DFT results

Crystal; Space group; Functional; Calculated smallest direct gap [eV]
AcNaO2; Pnma; r2SCAN meta-GGA; 3.63